- gaseous ZnClI, name: chloroiodozinc: ωB97M-V without VV10//ωB97X-D3(BJ) electric dipole moment 0.83 D